Calculated properties

Crystal & Symmetry & Case & Method & Remark & Defect formation enthalpy ΔHf [eV] \\
\hline
HfIr2Zn & No. 225 & neutral point defect V_Zn, 32-atom host supercell, chemical potentials taken from the elemental phases & r2SCAN & - & 2.44 \\
ordered W0.5Mo0.5STe & No. 164 & neutral point defect Te_i, 48-atom host supercell, chemical potentials taken from the elemental phases & MS1 & doubtful: it includes the strain energy of another functional's geometry & 2.84 \\
Ti8PdSi2Sb4 & C2 & neutral Si vacancy, 30-atom cell, from the pure elements & r2SCAN+D3(BJ)-ATM & - & 4.34 \\
SnGeSi4 & No. 156 & neutral point defect V_Si (site 7 of 8), 36-atom host supercell, chemical potentials taken from the elemental phases & r2SCAN+SOC & doubtful: it includes the strain energy of another functional's geometry & 1.37 \\
PbSn2S2Se & P21 & neutral Pb-on-Se antisite, 24-atom cell, from the pure elements & HSE06 & doubtful: it includes the strain energy of another functional's geometry & 2.81 \\
Hf5C3Sn2 & No. 2 & neutral point defect V_C (site 1 of 2), 30-atom host supercell, chemical potentials taken from the elemental phases & HSE06 & doubtful: it includes the strain energy of another functional's geometry & 3.43 \\
Al2B5N7 & No. 8 & neutral point defect V_B (site 2 of 3), 42-atom host supercell, chemical potentials taken from the elemental phases & LDA & doubtful: it includes the strain energy of another functional's geometry & 8.41 \\
In3Ga2As3Sb2 & I-4m2 & neutral In vacancy (next to 4 As), 30-atom cell, from the pure elements & PET-OMat-S (machine-learned potential) & - & 2.80 \\
Mg4SnSb & P4/mmm & neutral C interstitial, 48-atom cell, from the pure elements & PBEsol & - & 1.28 \\
FePt2Ga & I4/mmm & neutral Pt vacancy, 32-atom cell, from the pure elements & PBEsol & - & 1.61 \\
Mg2Cd5Se2Te5 & No. 8 & neutral point defect Se_Cd (site 4 of 5), 42-atom host supercell, chemical potentials taken from the elemental phases & PET-MAD-S 1.6 (machine-learned potential) & - & 2.47 \\
ordered In0.25Al0.75As0.75Sb0.25 & No. 38 & neutral point defect Al_As (next to 3 Al and 1 In), 32-atom host supercell, chemical potentials taken from the elemental phases & HSE06 & doubtful: it includes the strain energy of another functional's geometry & 3.49 \\
AgCu4Al3 & Pmma & neutral B interstitial, 32-atom cell, from the pure elements & r2SCAN & doubtful & 2.65 \\
Au12CuIn3 & No. 123 & neutral point defect V_Au (site 2 of 5), 32-atom host supercell, chemical potentials taken from the elemental phases & PBEsol & - & 0.33 \\
ordered Cd0.875Hg0.125Se & No. 156 & neutral point defect V_Cd (site 3 of 7), 48-atom host supercell, chemical potentials taken from the elemental phases & PET-OMat-S (machine-learned potential) & - & 2.91 \\
TiPt4Se10 & No. 164 & neutral point defect V_Pt (site 1 of 2), 45-atom host supercell, chemical potentials taken from the elemental phases & r2SCAN+D3(BJ) & - & 3.47 \\
SrMgPdSi2 & No. 119 & neutral point defect Pd_Mg, 25-atom host supercell, chemical potentials taken from the elemental phases & SevenNet-0 (machine-learned potential) & - & -1.06 \\
TiAuIn2 & No. 123 & neutral point defect V_Au, 32-atom host supercell, chemical potentials taken from the elemental phases & r2SCAN & - & 1.30 \\
La2CoPdC & P4/mmm & neutral Pd-on-Co antisite, 30-atom cell, from the pure elements & r2SCAN & - & -0.37 \\
ordered CdS0.875Se0.125 & No. 160 & neutral point defect Cd_i, 48-atom host supercell, chemical potentials taken from the elemental phases & HSE06 & doubtful: it includes the strain energy of another functional's geometry & 2.71 \\
Ca2ZrPd9 & P4/mmm & neutral Zr interstitial, 24-atom cell, from the pure elements & PBEsol & doubtful: the cell, or its vacuum, may be too small for this result & 1.83 \\
YbMgGe & No. 62 & neutral point defect Mg_Ge, 24-atom host supercell, chemical potentials taken from the elemental phases & MACE-MPA-0 (machine-learned potential) & - & 2.61 \\
CuTe2Se2 & No. 2 & neutral point defect H_i, 30-atom host supercell, chemical potentials taken from the elemental phases & r2SCAN & - & 0.13 \\
SrSbO2Cl & No. 63 & neutral point defect V_Sb, 30-atom host supercell, chemical potentials taken from the elemental phases & PBEsol & - & 5.90 \\
Ra2CdBi2 & No. 72 & neutral point defect V_Bi, 30-atom host supercell, chemical potentials taken from the elemental phases & r2SCAN & - & 2.41 \\
Ti4Nb3N7 & No. 12 & neutral point defect V_N (site 1 of 4), 42-atom host supercell, chemical potentials taken from the elemental phases & SevenNet-l3i5 (machine-learned potential) & - & 1.78 \\
Sc3Ir2Cu & No. 123 & neutral point defect Ir_Sc (14-fold site), 24-atom host supercell, chemical potentials taken from the elemental phases & HSE06 & doubtful: it includes the strain energy of another functional's geometry & 1.85 \\
Nb5Pt3O & No. 193 & neutral point defect V_O, 36-atom host supercell, chemical potentials taken from the elemental phases & r2SCAN & doubtful & 4.51 \\
ScNi4Cu & No. 216 & neutral point defect V_Cu, 24-atom host supercell, chemical potentials taken from the elemental phases & r2SCAN & - & 1.42 \\
Mg4Zn3 & No. 148 & neutral point defect V_Zn, 28-atom supercell, Zn-rich conditions & HSE06 & doubtful: it includes the strain energy of another functional's geometry & 0.31 \\
ordered Sr0.5Ca0.5HfO3 & No. 44 & neutral point defect O_i, 30-atom host supercell, chemical potentials taken from the elemental phases & PBEsol & - & 0.72 \\
Ti4NbAl5 & No. 8 & neutral point defect V_Ti (next to 9 Al and 3 Ti), 30-atom host supercell, chemical potentials taken from the elemental phases & HSE06 & doubtful: it includes the strain energy of another functional's geometry & 2.11 \\